α-IrV (111) [Cmmm] by r2SCAN+rVV10 → electron work function 4.6 eV